Relaxed structures from a DFT study of N on O's site near the interface of amorphous HfO2 on amorphous InGa3Zn2O8

They can include metastable forms and reference structures, such as a clean host or a free molecule. Learned potentials proposed many of the starting structures, and made any amorphous part.

A periodic cell (Ga30Hf40In10NO159Zn20, charge +3, net moment 2 μB), relaxed in HSE06:
260
Lattice="11 0 0 0 11 0 0 0 25.96" pbc="T T T"
O 6.296 8.383 0.025
Ga 0.844 4.86 0.203
O 0.613 1.405 0.416
Ga 1.837 9.339 0.567
O 4.4 10.926 0.627
O 4.525 5.717 0.738
O 10.308 5.833 0.942
O 0.496 8.096 0.864
O 3.464 8.438 0.893
Zn 4.879 1.826 0.971
In 9.653 2.41 0.992
O 7.752 9.907 1.354
O 1.876 5.607 1.609
O 7.225 5.816 1.716
Zn 7.345 0.791 1.8
Zn 7.127 7.921 1.78
In 9.834 9.746 1.827
O 1.092 10.392 1.911
Ga 1.449 1.329 2.123
O 3.236 1.964 2.07
Zn 5.755 4.547 2.056
Ga 4.591 9.771 2.094
O 6.252 2.618 2.179
Zn 2.754 3.85 2.255
Ga 0.545 6.807 2.284
O 9.422 0.833 2.381
In 3.517 6.806 2.43
O 9.055 7.702 2.368
O 0.883 3.175 2.476
O 8.927 3.682 2.469
Ga 8.955 5.557 2.56
O 5.33 8.088 2.801
O 5.827 0.047 2.996
O 1.767 7.868 3.171
O 4.168 4.783 3.279
O 3.406 10.181 3.44
O 10.67 5.783 3.544
Zn 7.615 2.885 3.624
Zn 4.092 1.039 3.676
Ga 1.563 9.706 3.667
O 10.325 9.605 3.931
O 1.214 0.779 4.012
Ga 0.418 4.155 3.98
O 8.265 5.939 4.344
In 10.122 0.764 4.388
In 9.077 7.905 4.497
Ga 6.757 10.65 4.52
O 3.746 6.926 4.673
Ga 5.579 7.834 4.659
O 7.163 8.899 4.709
O 8.041 1.006 4.777
O 10.355 2.958 4.908
O 1.828 4.653 5.144
Ga 3.632 5.048 5.054
O 3.643 2.11 5.164
O 6.853 3.411 5.317
O 1.716 9.375 5.505
Ga 7.354 5.148 5.708
O 6.047 6.428 5.731
Ga 2.905 8.078 5.836
O 5.81 0.414 5.922
In 1.921 1.3 5.958
Zn 5.035 2.833 6.243
O 4.67 8.772 6.246
O 10.832 0.21 6.387
O 9.76 7.854 6.446
Ga 7.4 1.533 6.499
Zn 0.14 9.181 6.601
Ga 10.389 3.413 6.667
O 4.226 4.54 6.727
Zn 1.676 5.202 7.119
Ga 4.731 10.455 7.059
O 10.744 5.096 7.208
O 2.206 7.185 7.245
O 3.029 0.101 7.315
O 8.976 2.41 7.344
O 0.964 2.607 7.264
O 8.086 5.275 7.428
Zn 5.756 7.32 7.371
O 8.097 10.877 7.446
Ga 9.541 6.445 7.587
Ga 9.722 0.649 7.741
O 6.338 2.405 7.717
O 7.16 7.934 8.518
O 0.609 9.409 8.53
Ga 4.309 4.523 8.678
Ga 7.318 9.727 8.675
O 5.613 10.51 8.704
O 4.644 6.625 8.784
Ga 2.173 10.352 8.767
In 7.685 3.625 8.911
O 2.504 5.089 8.916
Ga 2.954 7.26 8.943
Zn 0.731 2.173 9.071
O 3.991 2.728 9.111
Zn 5.508 1.488 9.254
O 10.048 7.019 9.316
O 10.104 1.07 9.438
O 3.414 9.136 9.353
O 6.016 4.655 9.561
O 1.772 0.679 9.935
Ga 0.346 8.227 9.907
In 6.276 6.665 10.168
O 8.326 10.058 10.231
O 9.111 4.179 10.323
O 1.73 7.063 10.298
O 7.292 1.938 10.414
Ga 8.734 0.825 10.649
O 0.975 3.262 10.574
Ga 1.677 5.109 10.647
Ga 9.489 5.918 10.738
Ga 4.562 9.927 10.682
In 3 2.203 10.857
O 4.688 0.796 10.986
O 6.046 8.785 11.098
O 8.1 6.977 11.262
O 3.131 4.273 11.509
Ga 7.879 8.803 11.545
O 0.469 9.222 11.501
Zn 0.704 0.175 11.561
O 0.047 5.517 11.658
In 10.368 3.253 11.941
O 5.273 6.356 11.94
Zn 6.033 1.989 12.018
O 9.898 1.109 12.118
O 3.626 9.301 12.173
Ga 4.461 4.896 12.546
O 2.181 1.071 12.596
Zn 5.03 8.07 12.754
Ga 1.165 8.209 12.88
N 7.007 0.584 13.088
O 2.095 6.606 13.083
O 8.584 9.299 13.089
O 5.058 3.21 13.164
O 6.193 10.68 13.18
O 1.07 3.618 13.381
O 9.411 4.31 13.47
Zn 3.181 10.441 13.581
Zn 9.006 0.108 13.656
O 10.669 7.443 13.695
Hf 0.224 5.475 13.826
Hf 2.425 2.373 14.149
O 4.35 5.45 14.341
O 2.104 8.802 14.439
Zn 9.144 8.17 14.516
O 4.911 8.121 14.722
Hf 3.103 6.938 14.837
O 3.602 0.657 14.966
O 0.577 10.658 15.148
O 6.866 2.58 15.337
Hf 5.37 3.927 15.293
O 9.326 2.183 15.424
Hf 8.628 4.067 15.39
O 1.621 5.622 15.392
O 1.215 2.116 15.623
O 6.928 5.233 15.646
O 10.033 5.54 15.569
O 8.981 10.76 15.556
O 3.442 3.281 15.659
O 6.144 10.611 15.809
O 7.988 8.076 16.044
Hf 6.085 8.6 16.234
Hf 10.688 0.986 16.335
Hf 7.645 1.001 16.357
Hf 1.249 9.298 16.366
Hf 4.407 0.277 16.742
O 2.748 7.74 16.711
O 10.827 7.832 16.709
Hf 0.431 5.865 17.007
Hf 2.036 3.088 17.228
O 0.074 3.792 17.16
O 5.357 4.021 17.315
O 8.422 4.151 17.504
O 5.491 7.092 17.506
O 2.622 10.365 17.495
O 10.672 10.207 17.578
O 6.02 1.202 17.738
Hf 9.151 8.516 17.74
Hf 6.833 5.491 17.837
O 9.204 1.48 17.89
O 5.046 9.574 17.851
O 3.531 1.843 17.981
O 2.151 4.962 18.014
O 0.963 1.569 18.221
O 7.932 10.13 18.161
Hf 3.688 7.994 18.495
O 8.243 6.867 18.594
Hf 9.964 3.433 18.798
O 10.7 5.739 18.908
Hf 5.259 2.841 18.957
O 1.644 7.63 19.095
Hf 9.884 0.104 19.298
Hf 2.589 0.456 19.387
Hf 6.5 0.01 19.541
O 6.151 4.693 19.605
O 10.008 8.605 19.603
O 3.812 6.398 19.691
O 6.924 2.089 19.892
Hf 1.674 5.641 19.908
O 4.62 0.912 20.031
O 3.268 9.479 20.03
O 8.825 4.431 20.136
O 0.768 10.707 20.103
O 0.702 3.812 20.192
O 9.965 1.905 20.307
Hf 9.389 6.416 20.417
O 4.11 3.438 20.49
O 8.291 10.944 20.538
Hf 0.888 8.746 20.621
O 6.131 9.689 21.032
O 2.294 1.612 21.092
Hf 7.527 3.383 21.33
Hf 4.647 5.319 21.263
O 0.3 6.768 21.278
O 8.046 7.632 21.349
Hf 0.491 2.292 21.523
O 2.561 5.568 21.731
Hf 4.323 9.038 21.894
O 10.296 9.453 22.026
Hf 8.15 9.551 21.973
Hf 4.137 2.016 22.071
O 6.51 4.901 22.114
O 5.242 7.177 22.055
O 2.276 8.396 22.132
O 9.021 5.557 22.358
O 6.141 2.172 22.502
O 4.14 10.959 22.522
O 8.653 2.811 22.904
O 4.141 3.983 22.942
Hf 7.211 6.641 22.969
O 0.429 3.484 23.117
Hf 1.625 6.724 23.115
O 0.426 0.94 23.251
O 7.248 8.64 23.589
O 8.714 10.725 23.594
Hf 10.716 10.148 23.837
Hf 9.615 4.38 23.882
O 3.146 1.719 24.036
O 0.374 8.189 24.021
O 4.267 8.922 24.017
Hf 7.076 2.15 24.374
O 3.117 6.348 24.401
O 0.304 5.77 24.494
O 5.815 5.946 24.516
O 6.068 0.279 24.602
Hf 3.921 10.855 24.568
Hf 1.248 2.208 24.672
O 8.56 6.414 24.664
Hf 4.146 4.479 24.834
O 1.904 10.304 24.977
O 8.054 3.825 25.106
Hf 7.505 9.971 25.221
O 5.431 2.98 25.385
Hf 10.198 7.33 25.414
Hf 4.66 7.461 25.361
O 10.668 3.504 25.52
O 9.609 9.36 25.536
O 2.334 3.819 25.551
Zn 7.25 5.416 25.821
O 8.135 1.202 25.893

A periodic cell (Ga30Hf40In10NO159Zn20, charge +3, net moment 2 μB), relaxed in HSE06:
260
Lattice="11 0 0 0 11 0 0 0 25.96" pbc="T T T"
O 6.362 8.355 0.001
Ga 0.873 4.872 0.199
O 0.637 1.402 0.404
Ga 1.863 9.336 0.571
O 4.417 10.927 0.641
O 4.549 5.718 0.745
O 0.538 8.077 0.838
O 10.325 5.841 0.928
O 3.494 8.44 0.907
Zn 4.891 1.828 0.985
In 9.676 2.421 0.993
O 7.76 9.91 1.339
O 1.892 5.603 1.624
O 7.245 5.822 1.706
Zn 7.359 0.789 1.794
Zn 7.144 7.931 1.786
In 9.837 9.756 1.825
O 1.091 10.386 1.904
Ga 1.454 1.327 2.121
O 3.244 1.962 2.082
Zn 5.778 4.548 2.052
Ga 4.601 9.775 2.113
O 6.271 2.617 2.182
Zn 2.762 3.848 2.277
Ga 0.548 6.806 2.278
O 9.431 0.84 2.382
In 3.525 6.808 2.442
O 9.072 7.707 2.372
O 0.884 3.17 2.47
O 8.938 3.682 2.474
Ga 8.958 5.557 2.564
O 5.345 8.089 2.812
O 5.833 0.048 3.005
O 1.764 7.87 3.173
O 4.188 4.785 3.285
O 3.404 10.181 3.448
O 10.667 5.781 3.539
Zn 7.626 2.879 3.635
Zn 4.092 1.037 3.696
Ga 1.553 9.71 3.665
O 10.325 9.605 3.932
O 1.205 0.777 4.009
Ga 0.406 4.147 3.972
O 8.253 5.934 4.348
In 10.113 0.761 4.395
In 9.074 7.901 4.5
Ga 6.754 10.652 4.535
O 3.749 6.931 4.677
Ga 5.585 7.839 4.679
O 7.166 8.902 4.72
O 8.034 1.006 4.785
O 10.346 2.954 4.905
O 1.834 4.66 5.114
Ga 3.648 5.048 5.06
O 3.626 2.111 5.177
O 6.851 3.396 5.332
O 1.707 9.394 5.502
Ga 7.343 5.14 5.717
O 6.044 6.43 5.749
Ga 2.905 8.101 5.822
O 5.789 0.419 5.924
In 1.902 1.289 5.96
Zn 5.006 2.821 6.281
O 4.665 8.774 6.262
O 10.798 0.2 6.396
Ga 7.374 1.553 6.502
O 9.74 7.849 6.454
Zn 0.127 9.174 6.592
Ga 10.359 3.399 6.669
O 4.233 4.545 6.735
Zn 1.628 5.237 7.038
Ga 4.719 10.463 7.074
O 10.706 5.096 7.179
O 2.168 7.216 7.218
O 3.008 0.096 7.321
O 8.949 2.4 7.347
O 0.932 2.591 7.26
O 8.055 5.269 7.442
Zn 5.737 7.275 7.411
O 8.052 10.863 7.453
Ga 9.506 6.438 7.592
Ga 9.676 0.629 7.748
O 6.307 2.389 7.745
O 0.578 9.41 8.521
O 7.098 7.928 8.579
Ga 4.252 4.511 8.704
Ga 7.271 9.722 8.692
O 5.572 10.515 8.732
O 2.421 5.071 8.815
O 4.582 6.614 8.817
Ga 2.14 10.358 8.77
In 7.632 3.619 8.947
Ga 2.905 7.274 8.914
Zn 0.688 2.126 9.056
O 3.959 2.713 9.146
Zn 5.489 1.489 9.326
O 10.013 7.01 9.325
O 3.365 9.13 9.368
O 10.035 1.067 9.451
O 5.975 4.672 9.553
O 1.736 0.677 9.942
Ga 0.307 8.231 9.895
In 6.183 6.644 10.248
O 8.283 10.064 10.247
O 9.097 4.162 10.325
O 1.693 7.052 10.278
O 7.19 1.956 10.482
Ga 1.584 5.076 10.508
O 0.944 3.227 10.556
Ga 8.642 0.852 10.659
Ga 9.454 5.904 10.75
Ga 4.495 9.889 10.707
In 2.949 2.222 10.894
O 4.594 0.751 11.033
O 6.005 8.804 11.147
O 3.133 4.377 11.317
O 8.053 6.949 11.275
Ga 7.859 8.782 11.536
O 0.522 9.217 11.473
Zn 0.649 0.172 11.559
O 0.048 5.494 11.627
In 10.37 3.233 11.938
O 5.206 6.438 12.045
O 9.849 1.106 12.114
Zn 5.757 1.929 12.217
O 3.53 9.235 12.205
O 2.102 1.078 12.613
Ga 3.863 5.389 12.582
Ga 1.388 8.183 12.755
Zn 5.109 8.177 12.885
N 6.951 0.527 13.048
O 2.364 6.589 13.036
O 8.606 9.22 13.082
O 6.167 10.6 13.18
O 4.523 2.939 13.371
O 1.192 3.67 13.367
O 9.447 4.315 13.443
Zn 3.074 10.465 13.548
Zn 8.976 0.037 13.595
O 10.845 7.426 13.566
Hf 0.25 5.459 13.809
Hf 2.535 2.38 14.158
O 4.288 5.457 14.398
Zn 9.286 8.067 14.461
O 2.12 8.766 14.456
O 4.99 8.181 14.845
O 3.494 0.593 14.986
Hf 3.199 7.062 14.981
O 0.531 10.636 15.098
O 6.827 2.652 15.162
Hf 5.261 3.921 15.28
Hf 8.572 4.139 15.337
O 1.62 5.758 15.361
O 9.285 2.278 15.451
O 10.013 5.59 15.512
O 8.886 10.85 15.489
O 6.866 5.25 15.639
O 1.198 2.122 15.651
O 3.417 3.221 15.837
O 6.072 10.726 15.764
O 8.09 8.041 15.973
Hf 10.613 0.982 16.251
Hf 7.57 1.119 16.262
Hf 6.25 8.768 16.359
Hf 1.239 9.338 16.369
Hf 4.337 0.328 16.745
O 10.858 7.849 16.678
O 2.764 7.81 16.796
Hf 0.428 5.875 16.98
O 0.014 3.871 17.163
Hf 1.932 3.037 17.304
O 5.371 4.018 17.318
O 8.375 4.101 17.45
O 10.594 10.207 17.491
O 5.566 7.182 17.552
O 2.53 10.454 17.554
O 5.998 1.25 17.717
Hf 9.147 8.456 17.736
Hf 6.816 5.494 17.801
O 4.953 9.667 17.825
O 9.03 1.365 17.881
O 2.147 4.974 17.95
O 7.598 9.782 17.978
O 3.445 1.823 18.123
O 0.554 1.616 18.175
Hf 3.773 7.983 18.54
O 8.301 6.796 18.6
Hf 9.88 3.224 18.674
O 10.813 5.935 18.917
Hf 5.312 2.853 18.981
O 1.765 7.684 19.198
Hf 10.131 0.094 19.279
Hf 2.83 0.332 19.524
Hf 6.585 10.992 19.468
O 6.211 4.686 19.597
O 3.867 6.312 19.646
O 10.066 8.738 19.557
O 7.006 2.098 19.888
Hf 1.722 5.649 19.863
O 4.754 0.916 20.093
O 0.779 3.791 20.084
O 8.932 4.336 20.075
O 3.539 9.451 20.064
O 0.958 10.653 20.095
O 8.402 10.825 20.326
O 10.021 1.849 20.365
Hf 9.428 6.31 20.39
O 4.171 3.427 20.522
Hf 0.858 8.701 20.684
O 6.232 9.732 21.042
O 2.373 1.596 21.099
Hf 7.601 3.392 21.347
Hf 4.671 5.303 21.266
O 0.302 6.751 21.322
O 8.17 7.616 21.353
Hf 0.577 2.355 21.482
O 2.591 5.574 21.715
Hf 4.433 9.037 21.936
Hf 8.204 9.56 21.916
O 5.313 7.173 22.025
O 10.35 9.509 22.011
Hf 4.207 2.026 22.111
O 6.527 4.888 22.109
O 2.349 8.398 22.122
O 8.994 5.439 22.302
O 6.2 2.181 22.515
O 4.19 10.961 22.542
O 8.682 2.791 22.948
Hf 7.249 6.635 22.939
O 4.165 3.986 22.96
O 0.465 3.506 23.1
Hf 1.681 6.731 23.112
O 0.474 0.958 23.245
O 7.282 8.644 23.543
O 8.741 10.726 23.561
Hf 10.748 10.179 23.836
Hf 9.643 4.375 23.893
O 0.398 8.206 23.989
O 4.318 8.92 24.047
O 3.187 1.722 24.059
Hf 7.117 2.154 24.394
O 3.167 6.353 24.401
O 0.348 5.782 24.487
O 5.855 5.947 24.512
O 6.098 0.281 24.619
O 8.617 6.394 24.608
Hf 3.945 10.854 24.587
Hf 1.278 2.217 24.666
Hf 4.181 4.48 24.852
O 1.935 10.298 24.979
O 8.097 3.825 25.141
Hf 7.535 9.963 25.192
O 5.462 2.984 25.402
Hf 10.237 7.342 25.389
Hf 4.701 7.452 25.383
O 10.707 3.507 25.518
O 9.639 9.368 25.529
O 2.364 3.83 25.554
Zn 7.293 5.436 25.809
O 8.182 1.195 25.888

A periodic cell (Ga30Hf40In10NO159Zn20, charge +2, net moment 1 μB), relaxed in HSE06:
260
Lattice="11 0 0 0 11 0 0 0 25.96" pbc="T T T"
O 6.405 8.354 0.009
Ga 0.897 4.895 0.185
O 0.65 1.398 0.382
Ga 1.892 9.324 0.559
O 4.438 10.936 0.627
O 4.572 5.736 0.734
O 0.68 7.966 0.727
O 10.321 5.834 0.911
O 3.536 8.455 0.907
Zn 4.888 1.845 0.96
In 9.704 2.442 0.993
O 7.747 9.956 1.346
O 1.906 5.585 1.631
O 7.273 5.846 1.692
Zn 7.35 0.839 1.778
Zn 7.181 7.95 1.805
In 9.829 9.824 1.831
O 1.057 10.356 1.867
Ga 1.454 1.321 2.109
O 3.243 1.966 2.054
O 6.294 2.611 2.128
Zn 5.819 4.557 2.09
Ga 4.623 9.777 2.1
Zn 2.767 3.845 2.292
Ga 0.551 6.807 2.252
O 9.157 7.771 2.305
O 9.431 0.88 2.402
In 3.531 6.82 2.437
O 0.878 3.16 2.451
O 8.938 3.687 2.462
Ga 8.984 5.552 2.54
O 5.369 8.103 2.81
O 5.826 0.064 3.004
O 1.749 7.88 3.146
O 4.206 4.802 3.26
O 3.386 10.186 3.392
O 10.681 5.775 3.517
Zn 7.641 2.867 3.632
Zn 4.091 1.027 3.666
Ga 1.543 9.711 3.654
O 10.344 9.643 3.934
O 1.216 0.766 3.982
Ga 0.437 4.151 3.964
O 8.258 6.034 4.27
In 10.12 0.797 4.422
In 9.129 7.939 4.471
Ga 6.771 10.66 4.512
O 3.757 6.958 4.651
Ga 5.61 7.871 4.683
O 7.208 8.913 4.663
O 8.021 1.04 4.815
O 10.367 2.965 4.892
Ga 3.687 5.079 5.042
O 6.699 3.591 5.103
O 1.875 4.661 5.07
O 3.658 2.071 5.159
O 1.749 9.398 5.49
Ga 7.36 5.196 5.623
O 6.042 6.454 5.736
Ga 2.935 8.102 5.845
O 5.833 0.307 5.962
In 1.96 1.216 5.959
Zn 5.081 2.872 6.159
O 4.689 8.756 6.286
O 10.853 0.183 6.377
O 9.819 7.823 6.415
Ga 7.392 1.334 6.626
Zn 0.177 9.166 6.596
Ga 10.418 3.358 6.67
O 4.197 4.549 6.727
Zn 1.732 5.162 7.051
O 1.007 2.556 7.238
O 10.799 5.049 7.18
O 2.226 7.18 7.226
Ga 4.773 10.423 7.166
O 3.061 0.061 7.349
O 9.023 2.319 7.311
O 8.162 5.222 7.303
Zn 5.688 7.206 7.428
O 8.156 10.752 7.43
Ga 9.591 6.397 7.54
O 6.308 2.413 7.591
Ga 9.763 0.582 7.777
O 7.099 7.836 8.53
O 0.663 9.384 8.509
Ga 4.313 4.494 8.708
Ga 7.361 9.612 8.69
In 7.73 3.615 8.797
O 2.461 5.002 8.844
Ga 2.209 10.337 8.817
O 5.679 10.499 8.8
O 4.582 6.578 8.878
Ga 2.923 7.279 8.944
Zn 0.789 2.093 9.046
O 4.077 2.718 9.233
O 10.025 6.99 9.278
O 6.086 4.692 9.445
O 3.447 9.117 9.391
O 10.227 0.92 9.461
Zn 5.65 1.568 9.468
O 7.527 1.85 9.898
Ga 0.282 8.23 9.873
O 1.848 0.668 9.976
O 8.589 9.808 10.075
O 1.658 7.019 10.243
O 9.116 4.205 10.272
In 6.255 6.622 10.263
Ga 1.565 5.041 10.502
Ga 8.705 0.67 10.602
O 0.936 3.206 10.555
Ga 9.458 5.929 10.734
Ga 4.631 9.939 10.704
In 3.004 2.224 10.95
O 4.633 0.794 11.135
O 6.073 8.757 11.128
O 8.097 6.978 11.312
O 3.077 4.357 11.399
Zn 0.622 0.189 11.507
Ga 7.914 8.859 11.547
O 0.502 9.196 11.47
O 0.03 5.481 11.647
O 7.212 0.079 11.769
In 10.262 3.188 11.839
O 9.891 1.081 12.082
O 5.244 6.381 12.061
O 3.712 9.326 12.229
Ga 3.811 5.455 12.571
O 2.048 1.065 12.65
Ga 1.185 8.129 12.805
N 7.109 0.755 12.916
Zn 5.399 1.539 12.882
Zn 5.129 8.139 12.854
O 2.358 6.675 12.999
O 8.552 9.228 13.169
O 1.036 3.612 13.409
O 9.307 4.249 13.402
Zn 2.944 10.427 13.513
Zn 8.841 0.097 13.629
O 4.268 2.873 13.57
O 10.698 7.347 13.578
Hf 0.084 5.366 13.808
Hf 2.335 2.331 14.252
O 4.149 5.43 14.411
O 1.992 8.772 14.438
Zn 9.187 8.056 14.502
O 4.918 8.14 14.818
O 3.338 0.525 15.014
Hf 3.095 7.072 14.955
O 6.657 2.641 15.154
O 0.475 10.651 15.15
Hf 5.071 3.907 15.341
Hf 8.387 4.099 15.258
O 1.474 5.794 15.32
O 9.152 2.271 15.523
O 9.874 5.487 15.531
O 6.721 5.24 15.628
O 8.8 10.808 15.55
O 5.954 10.751 15.663
O 1.034 2.161 15.787
O 3.275 3.143 15.969
O 7.997 8.011 16.015
Hf 7.44 1.092 16.233
Hf 10.48 0.929 16.282
Hf 6.15 8.786 16.303
Hf 1.171 9.334 16.408
Hf 4.21 0.356 16.748
O 10.757 7.845 16.666
O 2.686 7.83 16.777
Hf 0.311 5.859 16.969
O 10.87 3.899 17.328
O 8.174 4.026 17.409
O 5.246 4.057 17.366
Hf 1.788 3.035 17.462
O 5.511 7.202 17.536
O 10.518 10.177 17.535
O 2.435 10.477 17.613
O 5.921 1.24 17.721
Hf 9.056 8.482 17.747
O 4.811 9.648 17.671
Hf 6.727 5.521 17.777
O 8.831 1.24 17.917
O 2.072 5.023 17.881
O 7.462 9.754 18.007
O 0.325 1.589 18.197
O 3.355 1.81 18.225
Hf 3.737 7.992 18.511
Hf 9.586 3.092 18.587
O 8.279 6.771 18.591
O 10.859 6.045 18.949
Hf 5.303 2.873 19.002
O 1.782 7.764 19.232
Hf 10.167 0.091 19.336
Hf 6.65 0.064 19.489
Hf 2.891 0.292 19.601
O 6.181 4.733 19.599
O 3.841 6.291 19.601
O 10.018 8.728 19.583
Hf 1.739 5.677 19.838
O 7.071 2.185 19.855
O 8.953 4.343 20.02
O 3.68 9.443 20.049
O 4.821 0.949 20.128
O 1.04 3.759 20.064
O 0.993 10.636 20.112
O 10.019 1.89 20.394
Hf 9.425 6.315 20.356
O 8.431 10.863 20.369
O 4.176 3.43 20.544
Hf 0.806 8.684 20.721
O 2.409 1.548 21.149
O 6.28 9.771 21.06
Hf 4.667 5.318 21.25
Hf 0.623 2.397 21.447
Hf 7.651 3.446 21.387
O 0.294 6.746 21.357
O 8.204 7.617 21.378
O 2.616 5.631 21.711
Hf 4.483 9.047 21.935
Hf 8.215 9.566 21.935
O 5.341 7.182 21.998
O 10.352 9.575 22.008
Hf 4.239 2.042 22.132
O 6.508 4.893 22.117
O 2.361 8.437 22.108
O 8.955 5.362 22.25
O 6.24 2.201 22.505
O 4.225 10.969 22.544
Hf 7.258 6.631 22.931
O 8.7 2.792 22.983
O 4.165 4.003 22.962
O 0.478 3.528 23.074
Hf 1.708 6.763 23.114
O 0.495 0.977 23.246
O 7.296 8.644 23.555
O 8.755 10.727 23.584
Hf 10.766 10.211 23.848
Hf 9.662 4.395 23.901
O 0.369 8.225 23.946
O 4.351 8.923 24.047
O 3.209 1.725 24.068
Hf 7.144 2.165 24.401
O 3.194 6.38 24.402
O 0.368 5.8 24.477
O 5.882 5.962 24.505
O 6.121 0.293 24.618
O 8.655 6.373 24.563
Hf 3.957 10.854 24.584
Hf 1.295 2.235 24.652
Hf 4.198 4.502 24.854
O 1.956 10.287 24.967
O 8.124 3.835 25.16
Hf 7.55 9.98 25.204
O 5.478 2.999 25.379
Hf 10.25 7.365 25.386
Hf 4.737 7.463 25.393
O 10.735 3.517 25.505
O 2.381 3.85 25.532
O 9.676 9.388 25.565
Zn 7.313 5.449 25.802
O 8.22 1.203 25.878
